DFT results

According to DFT (r2SCAN), Zr2ON2 (P-3m1, #164) has a mass density of 6.21 g/cm³, a decomposition energy (negative if stable) of 117 meV/atom and a cohesive energy of the solid of 7.04 eV/atom.
At the DFT (r2SCAN) level, TaRbTeO6 (P4_122, #91) shows a mass density of 5.98 g/cm³, a decomposition energy (negative if stable) of -82 meV/atom and a cohesive energy of the solid of 5.26 eV/atom.
At the DFT (r2SCAN) level, Tc2MgO8 (P-3m1, #164) shows a mass density of 3.25 g/cm³, a decomposition energy (negative if stable) of -150 meV/atom and a cohesive energy of the solid of 5.18 eV/atom.
According to r2SCAN+D4, uranyl selenite (P2_1/m, #11) has a mass density of 6.24 g/cm³ and a decomposition energy (negative if stable) of -29 meV/atom.
According to DFT (r2SCAN), Ca2SrBaF8 (I4/mmm, #139) has a mass density of 4.04 g/cm³, a decomposition energy (negative if stable) of 47 meV/atom and a cohesive energy of the solid of 5.42 eV/atom.
At the DFT (r2SCAN) level, cadmium orthosilicate (Pnma, #62) shows a mass density of 5.75 g/cm³, a decomposition energy (negative if stable) of -10 meV/atom and a cohesive energy of the solid of 4.67 eV/atom.
When Ca3B2N4 (β, cubic, Im-3m) is measured, the density is 2.511 g/cm³ (calculated from X-ray cell). According to r2SCAN+rVV10, Ca3B2N4 (Pm-3m) has a mass density of 2.61 g/cm³, a decomposition energy (negative if stable) of 24 meV/atom and a cohesive energy of the solid of 5.64 eV/atom.
According to optB86b-vdW, Bi3O10N2 (P2, #3) has a mass density of 6.96 g/cm³ and a decomposition energy (negative if stable) of 26 meV/atom.
According to DFT (PBEsol), W2TaTiC4 (R-3m, #166) has a mass density of 12.90 g/cm³, a decomposition energy (negative if stable) of 97 meV/atom and a density of states at the Fermi level of 0.23 per eV per atom.
At the hybrid DFT (HSE06) level, β-AlGaO3 shows a mass density of 4.89 g/cm³ and a decomposition energy (negative if stable) of 1 meV/atom.
At the r2SCAN+rVV10 level, AlAg11GdAs3Se16 (Pm, #6) shows a mass density of 5.87 g/cm³, a decomposition energy (negative if stable) of 76 meV/atom and a cohesive energy of the solid of 3.25 eV/atom.
At the DFT (r2SCAN) level, Pt8Ba2Rb (Cm, #8) shows a mass density of 14.18 g/cm³, a decomposition energy (negative if stable) of 59 meV/atom, a cohesive energy of the solid of 5.11 eV/atom and a density of states at the Fermi level of 0.40 per eV per atom.
At the DFT (r2SCAN) level, ZnCo9Ge2 (P6_3/mmc, #194) shows a mass density of 8.99 g/cm³, a decomposition energy (negative if stable) of 89 meV/atom, a cohesive energy of the solid of 4.27 eV/atom and a density of states at the Fermi level of 0.48 per eV per atom.
At the DFT (r2SCAN) level, Cu29Se16 (Pm, #6) shows a mass density of 6.70 g/cm³, a decomposition energy (negative if stable) of 44 meV/atom, a cohesive energy of the solid of 3.53 eV/atom and a density of states at the Fermi level of 0.34 per eV per atom.
Experimentally, Na2SO4 (Fddd) has a density of 2700 kg/m³ (323 to 373 K) and a cohesive energy of 687.7 kcal/mol (standard atomization enthalpy). According to r2SCAN+rVV10, anhydrous sodium sulfate (P6_222, #180) has a mass density of 2.62 g/cm³, a decomposition energy (negative if stable) of 51 meV/atom and a cohesive energy of the solid of 4.34 eV/atom.
As measured, RuB2 (Pmmn) has a density of 7.567 g/cm³ (X-ray). At the DFT (r2SCAN) level, ReB2-type ruthenium diboride (P6_3/mmc, #194) shows a mass density of 7.65 g/cm³, a decomposition energy (negative if stable) of 15 meV/atom, a cohesive energy of the solid of 6.50 eV/atom and a density of states at the Fermi level of 0.35 per eV per atom.
At the DFT (r2SCAN) level, Al4Ti18Mg2C15 (C2/m, #12) shows a mass density of 4.25 g/cm³, a decomposition energy (negative if stable) of 33 meV/atom, a cohesive energy of the solid of 6.37 eV/atom and a density of states at the Fermi level of 0.22 per eV per atom.
According to DFT (r2SCAN), NbSbO5 (P-1, #2) has a mass density of 5.88 g/cm³, a decomposition energy (negative if stable) of -28 meV/atom and a cohesive energy of the solid of 5.49 eV/atom.
At the HSEsol level, Al7Ga8Cu15BiAgTe32 (P1, #1) shows a mass density of 5.80 g/cm³ and a decomposition energy (negative if stable) of 16 meV/atom.
At the DFT (r2SCAN) level, Co5GeB2 (I4/mcm, #140) shows a mass density of 8.38 g/cm³, a decomposition energy (negative if stable) of 42 meV/atom, a cohesive energy of the solid of 5.11 eV/atom and a density of states at the Fermi level of 0.32 per eV per atom.
At the DFT (r2SCAN) level, Ti2Al18Ga4NiMg2Na2O41 (C2/m, #12) shows a mass density of 3.96 g/cm³, a decomposition energy (negative if stable) of 23 meV/atom and a cohesive energy of the solid of 6.03 eV/atom.
According to DFT (r2SCAN), CaMn2GaSiTe6 (P31c) has a mass density of 5.33 g/cm³, a cohesive energy of the solid of 3.28 eV/atom and a density of states at the Fermi level of 0.214 per eV per atom.
At the r2SCAN+U+rVV10 level, O3-cobalt(IV) oxide shows a mass density of 5.07 g/cm³ and a decomposition energy (negative if stable) of 200 meV/atom.
According to DFT (PBEsol), Ho2NaRbO4 (P-6m2, #187) has a mass density of 6.82 g/cm³.